* tetragonal cadmium zinc sulfide (CdZnS2) in P-4m2: HSE06 calculated minimum direct band gap 2.138 eV
* HfZrS2Se2, free-standing 2D crystal, -1% in-plane biaxial strain: optB86b-vdW calculated Eg 0.54 eV
* monoclinic zirconium titanium oxide (ZrTiO4) in C2/m: PET-OMat-S (machine-learned potential) average volume per atom 13.7 Å³/atom
* trigonal W4SeTe7 in P3m1: LDA enthalpy of formation -0.17 eV/atom